DFT results

At the r2SCAN level, RbSn2(PO4)3 [R-3] shows a K of 57.8 GPa.
According to r2SCAN+rVV10, Rb4La3NpSe8 [R-3m] has an electron DOS effective mass of 0.45 mₑ, an effective density of states at the conduction band edge at 300 K of 7.5e+18 per cm³, a gap to the next-higher conduction band in the same spin channel of 0.04 eV, an energy distance to the bottom of the conduction band of opposite spin of 0.14 eV, a hole effective mass m_p* of 2.9 mₑ and a m_dh* of 3.2 mₑ.
At the r2SCAN level, orthorhombic YIrB₄ [Cmmm, #65] shows a real permittivity ε′ at 633 nm of 8.7 and an imaginary part of the dielectric constant at a wavelength of 633 nm of 7.0.
According to r2SCAN, Y3Sc4S8 [C2/m] has a Sc–S nearest-neighbor distance of 2.62 Å and an Y–S nearest-neighbor distance of 2.68 Å.
At the r2SCAN+rVV10 level, the 237Np Mössbauer spectrum of Tl3ThNp2Te6 [C2/m] shows a Np isomer shift δ (vs. NpAl₂) of 23 mm/s.
At the r2SCAN level, trigonal Ta₁₀Ga₆C [P-31m, #162] shows an ε″ (interband, 0.5 eV) of 50, an ε″ (interband, 0.75 eV) of 40, an ε″ (interband, 1 eV) of 30, an ε″ (interband, 1.25 eV) of 25, an ε″ (interband, 1.5 eV) of 21 and an ε″ (interband, 2 eV) of 25.
According to r2SCAN shifted to the HSE06 gap, orthorhombic Cu₂TeSeS₂ [Cmc2₁, #36] has a calculated optical absorption onset relative to E_g of 0.24 eV, an absorption threshold for vertical transitions at α = 10 μm⁻¹ of 1.64 eV, an α_dir(589 nm) of 50 per μm and a theoretical maximum power conversion efficiency of a 0.5 μm thick solar cell from direct absorption of 25.0 %.
According to r2SCAN, hexagonal YRh₃SiB [P-6m2, #187] has a mean Bader atomic volume of yttrium of 14.7 Å^3, a mean Bader atomic volume of rhodium of 17.8 Å^3, a mean Bader atomic volume of silicon of 10.4 Å^3 and a mean Bader atomic volume of boron of 8.9 Å^3.
According to r2SCAN, hexagonal ScCo₆Si₄ [P-6m2, #187] has a ħω_p of 2.15 eV, a v_F,rms of 2.16 ×10⁵ m/s, a λ × ρ_0 of 24.9 ×10⁻¹⁶ Ω m², a lowest free-carrier plasma energy of 2.04 eV, a highest plasma frequency ω_p in any direction of 2.35 eV and a ρ × λ (best axis) of 22.6 ×10⁻¹⁶ Ω m².
At the r2SCAN level, orthorhombic TiTaB₄ [Immm, #71] shows a small-sphere absorption in water over the 400–700 nm range of 18 μm²/μm³ and a small-sphere absorption in water over the 700–1350 nm range of 5.2 μm²/μm³.
According to r2SCAN, trigonal GdTbO₂S [P3m1, #156] has an energy separation to the next valence band of the same spin of 0.00 eV.
At the r2SCAN level, Y3RuO7 [Amm2] shows an energy separation to the next valence band of the same spin of 0.02 eV.
At the r2SCAN level, orthorhombic Cu₂Au₂Si [Fmm2, #42] shows a DOS at E_F of 0.14 per eV per atom.
According to r2SCAN+rVV10, orthorhombic Cu₂CdGeTe₂Se₂ [Fmm2, #42] has a bulk elastic modulus of 60 GPa.
According to r2SCAN, monoclinic Ag₄TeO₅ [C2/c, #15] has an average electron effective mass of 0.56 mₑ.
At the r2SCAN level, orthorhombic Sr₆Zn₅Ga [Cmmm, #65] shows a spectral width of the hyperbolic regime of 0.00 eV and a mean imaginary part of the interband dielectric function from 800 to 2500 nm of 28.
According to r2SCAN, rhombohedral BaSn₄(PO₄)₆ [R-3, #148] has a ΔE_f of -2.34 eV per atom.
At the r2SCAN level, monoclinic Pd₆Pt₃Ga [P2₁/m, #11] shows a ħω_p of 3.43 eV, a v_F,rms of 2.45 ×10⁵ m/s, a λ × ρ_0 of 12.0 ×10⁻¹⁶ Ω m², a lowest free-carrier plasma energy of 3.30 eV, a highest plasma frequency ω_p in any direction of 3.58 eV and a ρ × λ (best axis) of 10.9 ×10⁻¹⁶ Ω m².
At the HSE06 level, monoclinic LiPuBr₃ [P2₁/m, #11] shows a calculated band-gap energy of 1.16 eV.
At the r2SCAN level, tetragonal Fe₂CoNiN [P4/mmm, #123] shows a Fe 3d orbital occupancy per atom of 6.6, a DOS-weighted average of E − E_F over occupied Fe 3d states of -3.21 eV, a Co 3d orbital occupancy per atom of 7.7, a DOS-weighted average of E − E_F over occupied Co 3d states of -2.69 eV, a Ni 3d orbital occupancy per atom of 8.7 and a DOS-weighted average of E − E_F over occupied Ni 3d states of -2.26 eV.
According to r2SCAN, rhombohedral LiOsF₆ [R-3, #148] has an average electron effective mass of 22.00 mₑ.
According to HSE06, orthorhombic SrAl₂(PO₄)₂F₂ [P2₁2₁2₁, #19] has a calculated band-gap energy of 7.49 eV.
According to r2SCAN+rVV10, rhombohedral K₃Ce₃PuSe₈ [R-3m, #166] has an orbital-resolved DOS at E_F for Ce 5d (eV⁻¹ per Ce atom) of 0.024, an orbital-resolved DOS at E_F for Ce 4f (eV⁻¹ per Ce atom) of 4.11, an orbital-resolved DOS at E_F for Pu 6d (eV⁻¹ per Pu atom) of 0.008, an orbital-resolved DOS at E_F for Pu 5f (eV⁻¹ per Pu atom) of 3.43 and an orbital-resolved DOS at E_F for Se 4p (eV⁻¹ per Se atom) of 0.027.
According to r2SCAN + SOC, MgPt3O6 [Cmmm] has a r2SCAN gap with SOC of 0.50 eV.
According to r2SCAN+rVV10, tetragonal La₅ZnTe₄ [I4/m, #87] has a spectral width of the hyperbolic regime of 0.00 eV and a mean imaginary part of the interband dielectric function from 800 to 2500 nm of 26.
At the r2SCAN + SOC level, orthorhombic CsLi₂P [Pmmn, #59] shows a SOC-induced valence-band spin splitting of 0.00 meV, a valence-band spin-splitting constant of 0.00 eV Å, a spin splitting Δ_CB of 0.00 meV and a conduction band spin splitting parameter α_c of 0.00 eV Å.
According to r2SCAN+U, Zn2Mn(PO4)2 [P21/c] has a Mn quadrupolar coupling constant C_Q (absolute value) of 41.9 MHz, a highest Mn NQR frequency of 12.2 MHz, a main component V_zz of the EFG tensor at P of -1.36 ×10²¹ V/m² and a η_Q(P) of 0.56.
At the r2SCAN+rVV10 level, rhombohedral Rb₃Sc₃USe₈ [R-3m, #166] shows an average electron effective mass of 2.70 mₑ.
At the r2SCAN+rVV10 level, C7H4ONBr [P21] shows a mean Bader atomic volume of carbon of 10.1 Å^3, a mean Bader atomic volume of hydrogen of 5.8 Å^3, a mean Bader atomic volume of oxygen of 13.4 Å^3, a mean Bader atomic volume of nitrogen of 15.6 Å^3 and a mean Bader atomic volume of bromine of 34.3 Å^3.
According to r2SCAN, monoclinic Y₃PuS₆ [P2₁/m, #11] has an energy above hull (E_hull) of 3 meV atom⁻¹, a cohesive energy per atom of 5.68 eV per atom, a ρ of 4.95 g/cm³ and a formation energy per atom including spin-orbit coupling of -2.335 eV per atom.
According to r2SCAN+rVV10 shifted to the HSE06 gap, C13H19F2NO5 [P-1] has a long-wavelength limit of the optical refractive index n_∞ of 1.60, an ε_∞ of 2.57, a n(589 nm) of 1.63, a long-wavelength birefringence of 0.238, a birefringence Δn at 589 nm of 0.283 and an Abbe value of 26.
At the r2SCAN+rVV10 level, monoclinic K₂CrNpTe₄ [P2/m, #10] shows a resistivity–mean free path product along the worst axis of 331 ×10⁻¹⁶ Ω m² and a current spin polarisation P of 100 %.